## tetragonal Ca₄As₂O(001)/trigonal ZrSe₂(0001) heterojunction
r²SCAN+rVV10 with HSE06 band edges results
VBO (film relative to the substrate): 0.368 eV
CBO (film relative to the substrate): 1.38 eV

## orthorhombic Gd₃NbO₇(100)/tetragonal Ga₂AsP(112) [zincblende (110)] heterojunction
r²SCAN+rVV10 with HSE06 band edges results
remark: 4f levels left out
VBO (film relative to the substrate): -3.18 eV
CBO (film relative to the substrate): -0.679 eV

## tetragonal InGaP₂(100) [zincblende (110)]/orthorhombic CaSnO₃(001) heterojunction
r²SCAN+rVV10 with HSE06 band edges results
VBO (film relative to the substrate): 2.54 eV
CBO (film relative to the substrate): 0.108 eV

## hexagonal GdInO₃(112̄0)/tetragonal CuInS₂(101) heterojunction
r²SCAN+rVV10 with HSE06 band edges results
remark: 4f levels left out
VBO (film relative to the substrate): -1.95 eV
CBO (film relative to the substrate): 0.403 eV

## zircon-type NbBO₄(100)/triclinic Nb₂Se₉(010) heterojunction
r²SCAN+rVV10 with HSE06 band edges results
VBO (film relative to the substrate): -2.27 eV
CBO (film relative to the substrate): 0.549 eV

## F-43m CdSe(111)A on P63/mmc MoSe2(0001)
r²SCAN+rVV10 with HSE06 band edges results
VBO (film relative to the substrate): -0.866 eV
CBO (film relative to the substrate): -0.877 eV

## monoclinic Nb₂O₅(001)/triclinic Te₃SeO₈(001) heterojunction
r²SCAN+rVV10 with HSE06 band edges results
VBO (film relative to the substrate): -0.512 eV
CBO (film relative to the substrate): -0.322 eV

## zircon-type YVO₄(100)/trigonal Ge₂As₂Te₅(0001) heterojunction
r²SCAN+rVV10 with HSE06 band edges results
VBO (film relative to the substrate): -3.88 eV
CBO (film relative to the substrate): 0.118 eV

## tetragonal CuGaS₂(101)/hexagonal MoTe₂(0001) heterojunction
r²SCAN+rVV10 with HSE06 band edges results
VBO (film relative to the substrate): -0.256 eV
CBO (film relative to the substrate): 0.720 eV

## hexagonal ZnO(112̄0)/pyrochlore La₂Sn₂O₇(100) heterojunction
r²SCAN+rVV10 with HSE06 band edges results
VBO (film relative to the substrate): 0.167 eV
CBO (film relative to the substrate): -1.75 eV

## cubic Cs₂TeBr₆(111)/trigonal CaCd₂As₂(0001) heterojunction
r²SCAN+rVV10 with HSE06 band edges results
VBO (film relative to the substrate): -2.39 eV
CBO (film relative to the substrate): -0.862 eV

## cubic GaSb(110)/cubic Li₂Se(110) heterojunction
r²SCAN+rVV10 with HSE06 band edges results
VBO (film relative to the substrate): 2.41 eV
CBO (film relative to the substrate): -0.656 eV

## orthorhombic perovskite NdScO₃(001)/cubic Si(100) heterojunction, fit 3
r²SCAN+rVV10 with HSE06 band edges results
remark: 4f levels left out
VBO (film relative to the substrate): -3.79 eV
CBO (film relative to the substrate): 1.21 eV

## trigonal BaMg₂P₂(0001)/cubic Mg₂Ge(111) heterojunction
r²SCAN+rVV10 with HSE06 band edges results
VBO (film relative to the substrate): -1.32 eV
CBO (film relative to the substrate): 0.0147 eV

## cubic antiperovskite Ca₃PN(110)/tetragonal BaTiO₃(100) heterojunction, fit 2
r²SCAN+rVV10 with HSE06 band edges results
VBO (film relative to the substrate): 2.81 eV
CBO (film relative to the substrate): 1.14 eV

## cubic SnTe(100)/rhombohedral GeSb₂Te₄(0001) heterojunction, fit 2
r²SCAN+rVV10 with HSE06 band edges results
VBO (film relative to the substrate): 0.507 eV
CBO (film relative to the substrate): 0.534 eV